{"compound": "Si-I", "system": "Au_Si, charge +1, spin 1, about Cs symmetry, nucleus: Si with 4 Si at 2.35 to 2.36 Å, 5.94 Å from the atom with the most spin, mean of 2 alike", "method": "PBEsol on HSE06 geometries", "remark": "the ground state is unsure", "Voronoi spin population of the atom [electrons]": 0.032}